Q: What does sX-LDA give for Ba2Ti3Se8 [C2/m]?
A: The calculated electronic band gap is 1.05 eV.

Q: What does r2SCAN meta-GGA give for the (110) surface of Zr6C3N2 [C2/m] (14.1 Å film)?
A: The calculated electronic band gap is 0.00 eV.

Q: What does N12 give for a 2D sheet of TaMoS2Se2 [P2/m] (N = 2 layers)?
A: The calculated electronic band gap is 0.00 eV.

Task: estimate the HSE06 hybrid DFT result for the ZrW4Mo5(110) surface [P4/mmm] (4.5 Å thick).
Answer: calculated electronic band gap 0.00 eV

Q: What does r2SCAN meta-GGA give for a slab cut parallel to the (10-10) plane of Ta2Co3Sn (thickness t ≈ 13 Å (ordered-cell indices), Ni substitution at the outermost Co sites)?
A: The calculated electronic band gap is 0.00 eV.

Q: What does HISS+SOC give for the β-silyl rubidium(001) surface (13.2 Å thick)?
A: The calculated electronic band gap is 3.24 eV.

Q: What does HSE06 hybrid DFT give for the Zr4In2N(001) surface [I4_1/amd] (13.8 Å thick)?
A: The calculated electronic band gap is 0.00 eV.

Q: What does HSE06 hybrid DFT give for the Pd5Ag2(001) surface [C2/c] (3.6 Å thick)?
A: The calculated electronic band gap is 0.00 eV.

Task: estimate the BEEF-vdW result for ordered Sn0.25Si0.25Ge0.5Se2 [C2].
Answer: calculated electronic band gap 1.51 eV

Q: What does HSE12s give for AsTe [C2/m]?
A: The calculated electronic band gap is 0.00 eV.

Q: What does HSE06 hybrid DFT give for Sc6Fe3Zn3BC2 [C2/m]?
A: The calculated electronic band gap is 0.00 eV.

Q: What does DFT-LDA give for MgIrZn2 [Fmmm]?
A: The calculated electronic band gap is 0.00 eV.

Q: What does r2SCAN+SOC give for the UMoC2(001) surface [Pnma] (16.5 Å thick)?
A: The calculated electronic band gap is 0.00 eV.

Task: estimate the evGW0@r2SCAN result for Ti4Ni3PtGe4 [P-43m].
Answer: calculated electronic band gap 0.82 eV

Q: What does rev-vdW-DF2 give for Hf2CSb [P6_3/mmc]?
A: The calculated electronic band gap is 0.00 eV.

Q: What does vdW-DF3-opt2 give for ordered ZrTe0.5Se1.5 [Cm]?
A: The calculated electronic band gap is 0.00 eV.